At the transition-state theory on ωB97M-V//r²SCAN+rVV10 level, the reaction N-AlMeCl* + NH3 → N-AlCl(NH2)* + CH4 (co-reactant's ligand exchange; following N-H* + AlMe2Cl → N-AlMeCl* + CH4; the grafted Al is bonded to one N and two NH2 of the surface) on β-Si3N4(0001) with mixed NH2 (6.0 per nm²) and NH (6.0 per nm²) termination (surface cell area 1.50 nm²) (remark: r2SCAN+rVV10 missed its lab check on barriers) shows a log10 of the rate of crossing the barrier in s⁻¹ (from the gas at 1 Torr, per free site, 100 °C) of -12.6, a log10 of the rate of crossing the barrier in s⁻¹ (from the gas at 1 Torr, per free site, 200 °C) of -9.2, a log10 of the rate of crossing the barrier in s⁻¹ (from the gas at 1 Torr, per free site, 300 °C) of -6.9, a log10 of the rate of crossing the barrier in s⁻¹ (from the gas at 1 Torr, per free site, 400 °C) of -5.3, a log10 of the rate constant of crossing the barrier in s⁻¹ (from the adsorbed state, 100 °C) of -7.6 and a log10 of the rate constant of crossing the barrier in s⁻¹ (from the adsorbed state, 200 °C) of -3.3.

At the scalar-relativistic MP2 level, an isolated pair of neutral S and Kr atoms (lowest electronic state found, relative to the separate atoms) (remark: not checked against measurements) shows an interaction energy (0.4 Å apart) of 2119.5 eV, an interaction energy (0.45 Å apart) of 1571.4 eV, an interaction energy (0.5 Å apart) of 1160.7 eV, an interaction energy (0.6 Å apart) of 649.5 eV, an interaction energy (0.7 Å apart) of 396.7 eV and an interaction energy (0.8 Å apart) of 260.2 eV.

At the HSE06 on r²SCAN geometries level, an In atom (bonded to 5 O; 3.77 Å from the defect) at an O vacancy (charge +2; the missing O was bonded to 1 Ga and 2 Zn; nearest metals Zn at 1.9 Å, Zn at 2.1 Å, Ga at 2.6 Å, Ga at 3.1 Å and Zn at 3.2 Å) in amorphous oxide with a metal composition of In:Ga:Zn = 1:1:2 (remark: such values missed their lab check, which had only other elements; a learned potential made the glass) shows a quadrupole coupling C_Q of ¹¹⁵In of -232 MHz.

According to DFT (r2SCAN), O migration by the interstitial mechanism in zinc-blende GaAs (F-43m) (path: the lowest for long-range travel, charge 0) (remark: this method missed its lab check) has a migration barrier at a hydrostatic volume change of -1.5% of 1.617 eV, a migration barrier at a hydrostatic volume change of +1.5% of 1.615 eV, a migration barrier at -2% biaxial strain in the (001) plane in the most favourable orientation of 1.562 eV, a migration barrier at -1% strain under uniaxial stress along [110] in the most favourable orientation of 1.615 eV and a migration barrier at +1% strain under uniaxial stress along [110] in the most favourable orientation of 1.645 eV.

According to HSE06 ΔSCF on r²SCAN+rVV10 geometries, a surface O atom (bonded to 4 Zn; 1.7 Å below the surface's top heavy atom; one of 6 alike) of hydroxylated (0001) surface of wurtzite ZnO with 5.6 bridging OH groups per nm² (remark: the slab has an unscreened polarization field) has a core-level O 1s binding energy (from the vacuum level, calibrated to one measured line) of 533.18 eV.

At the r²SCAN + spin-orbit coupling + Boltzmann transport with a constant mean free path level, tetragonal Ca4In2N (I41/amd) (DFT-r2SCAN optimised crystal structure) (remark: the same calculation in r2SCAN missed its lab check; so anisotropic that a polycrystal's value can lie far from the mean) shows an apparent carrier density from the size of the mean Hall coefficient at 295 K of 0.520 ×10²² cm⁻³ and a Hall mobility at 295 K per nm of mean free path of 3.16 cm²/(V s).

At the one-shot HSE06 on r²SCAN+rVV10 orbitals and geometries level, a substrate-free Hf0.5Zr0.5O2 film with a thickness of 8 cation layers, cut parallel to the (101) plane of the polar Pca21 crystal (polarization along the c axis, alternating Hf/Zr layers, per 37 Å² surface cell: 2 adsorbed H2O per side, 1 H⁺ moved from the positive to the negative side) (remark: not checked against measurements; sensitive to the arrangement of H) shows a change in ionisation energy from the bare film (from the bulk band edge, mean of both faces) of -0.51 eV.

At the DFT (r2SCAN) level, interstitial O in non-crystalline In-Zn oxide of metal ratio In:Zn = 5:1 (charge -2, as an oxide ion, with O bonded to In at 2.11 Å, In at 2.12 Å, In at 2.20 Å, In at 2.25 Å) (remark: a learned potential made the glass) shows a highest harmonic wavenumber of the defect's atoms, with the host held of 569 cm-1 and a Bader charge of that O of -1.30 e.

According to rev-vdW-DF2, cleavage of hydrogen from surface-bound HN(CH3)2, with N(CH3)2 and H both staying adsorbed, on Mo5Si3(110) terminated by silicon (remark: this method missed its lab check) has an activation barrier from the adsorbed reactant of 0.82 eV and an energy of the transition state relative to the gas-phase reactant of -0.28 eV.

According to r²SCAN+rVV10, wurtzite AlN doped with 33.3% Lu on the cation sites ((0001) film, biaxial strain ε = +3%, one Al32Lu16N48 quasirandom cell, lowest-lying unconstrained +P to −P path found, 48 f.u.) (remark: not checked against measurements) has a switching barrier of 43.1 meV per formula unit.

At the r²SCAN with a full core hole level, an O atom (neighbours Zn at 1.93 Å (which has 5 O), Zn at 1.96 Å (4 O), Zn at 2.13 Å (4 O), In at 2.36 Å (6 O)) in amorphous InGaZnO4 (defect-free, quenched sample 8, 1 eV broadening, energy scale calibrated to ZnO's measured peak) (remark: such values missed their lab check; a learned potential made the glass) shows an onset of the O K-edge absorption (where the cross-section reaches 0.25 Mb) of 531.61 eV, a centroid of the O K-edge absorption (over 528 to 548 eV) of 538.48 eV, a peak energy of the O K-edge absorption (1st of 2 peaks) of 533.5 eV and a peak energy of the O K-edge absorption (2nd of 2 peaks) of 537.8 eV.

According to r²SCAN-D4//PBE0-D3(BJ), the gas-phase reaction Rh(EtCp)(chd) → Rh(cyclo[CH2CHCHCHCHCH])(EtCp) + H (chd: 1,3-cyclohexadiene) (remark: not checked against measurements) has a reaction enthalpy at 298 K of 328.1 kJ/mol.

At the r²SCAN+rVV10 level, the etch step NF3(g) → 3 F (each on 1 Ga) + N (on 1 N), which frees N2 (NF3 breaking its N-F bond) on bare GaN(10-10) (0.99 nm² cell) (remark: charges from the smooth valence density) shows a Bader charge of the reacting Ga atom at the transition state of 1.63 e and a Bader charge of the reacting F atom at the transition state of -0.43 e.

At the DFT (r2SCAN) level, orthorhombic gallium (Cmce) (lattice constants a < c < b) shows a lattice constant a of 4.471 Å, a lattice constant b of 7.592 Å and a lattice constant c of 4.524 Å. Measurements on it find a = 4.52 Å (A11, 293 K, on the paper's own axes).

At the PBE0-D3(BJ)//ωB97X-D3(BJ) level, the gas-phase dissociative electron attachment e⁻ + SiMe3(nPr) → SiMe2(nPr)⁻ + CH3 (remark: not checked against measurements) shows a thermochemical threshold energy at 0 K of 3.00 eV.

At the hybrid DFT (HSE06) level, (OH)_Se defect in isolated 1L 1T-HfSe2 (remark: a carrier spreads over the cell; such sites, shapes and spins missed their lab check) shows a net spin moment (charge 0) of 1 μB.

According to r²SCAN-D4/SMD//B3LYP-D4, the aqueous cleavage of the Si-O bond of Si(OPO(OH)2)(OSiH3)2-OSiH3 (a cluster model of SiO2) by water (helped by H3PO4) (3 further explicit waters, etchant at 1 mol/L, associative path) (remark: this method missed its lab check; the change with temperature is unreliable) has a log10 of the Eyring rate per bond in s⁻¹ (80 °C, 1 mol/L of etchant) of 5.4 and a log10 of the Eyring rate per bond in s⁻¹ (160 °C, 1 mol/L of etchant) of 5.2.

According to harmonic transition-state theory on RPBE//rev-vdW-DF2, the reaction CH2CC* → CHCC* + H* on Si-terminated C49-TiSi2(021) (axes a < c < b) has a log10 of the forward rate constant in s⁻¹ (200 °C) of 3.8, a log10 of the forward rate constant in s⁻¹ (300 °C) of 5.4, a log10 of the forward rate constant in s⁻¹ (400 °C) of 6.5 and a log10 of the backward rate constant in s⁻¹ (300 °C, per site at unit coverages) of 4.2.

According to ωB97M-V//ωB97X-D3(BJ), the gas-phase dissociative ionization e⁻ + RuCpEt(CO) → RuCp(CO)⁺ + C2H5 + 2 e⁻ (remark: not checked against measurements) has a thermochemical threshold energy at 0 K of 9.35 eV.

According to r²SCAN+rVV10, one Ir atom on free-standing graphene with a divacancy whose 4 rim atoms are each terminated by one H (remark: not checked against measurements; a trap on the path costs more to leave; leaving the opening costs more) has a barrier to pass through the sheet from where it lands of 1.28 eV.

At the DFT (r2SCAN) level, γ-MoNi3 (a < b setting) shows a lattice constant a of 4.1975 Å, a lattice constant b of 4.9759 Å and a lattice constant c of 4.4196 Å. In experiments on MoNi3 (Pmmn), a = 5.06 Å (oP8, on the paper's own axes).

At the harmonic transition-state theory on optB88-vdW//rev-vdW-DF2 level, the decomposition of surface-bound Si2 to 2 surface-bound silicon atoms on the Ru(0001) facet (remark: the same calculation in rev-vdW-DF2 missed its lab check on barriers; an adsorbate's atoms are at most weakly bonded to each other) shows a log10 of the forward rate constant in s⁻¹ (200 °C) of 10.4, a log10 of the forward rate constant in s⁻¹ (300 °C) of 10.8 and a log10 of the forward rate constant in s⁻¹ (400 °C) of 11.0.

At the PBEsol ΔSCF on r²SCAN+rVV10 geometries level, a C atom (in C5HF6O2; bonded to H and 2 C) of reacted hexafluoroacetylacetone (enol) (split into C5HF6O2 (on Mo) and H (on O)) on Mo(110), with half a layer of O in threefold hollows (2×1) (coverage 0.89 per nm²) (remark: not checked against measurements; other products may be lower) shows a core-level C 1s binding-energy shift (relative to C bonded to H and 2 C in gaseous Hhfac, after adding the adsorbate-free surface's work function) of -2.41 eV.

At the HSE06 on r²SCAN geometries level, an O atom (bonded to 2 In and 2 Zn at 1.93 to 2.37 Å) in amorphous In-Ga-Zn oxide (In:Ga:Zn = 4:1:1) (defect-free, quenched sample 1) (remark: such values missed their lab check; a learned potential made the glass) shows a quadrupole coupling C_Q of ¹⁷O of -1.59 MHz.